HSE06 on r2SCAN geometries predicts that Ga-substituted 4H-SiC (P63mc, dopant concentration 7.6×10²⁰ cm⁻³, 1.56% of C positions) (periodic supercell, dopant charge state q = 0, h site next to 4 Si, undoped r2SCAN cell parameters, site point group 3m, SOC not included) (remark: not checked against measurements; another form is close in energy, and other methods may prefer it) has a computed mean energy of the majority-spin Ga p level in the gap (above the valence band edge) of 0.83 eV, a computed bottom of the majority-spin Ga p level in the gap (above the valence band edge) of 0.60 eV, a computed top of the majority-spin Ga p level in the gap (above the valence band edge) of 1.08 eV, an occupancy f of the majority-spin gap level with Ga p character of 100 % and a share on Ga of the majority-spin Ga p level in the gap of 30 %.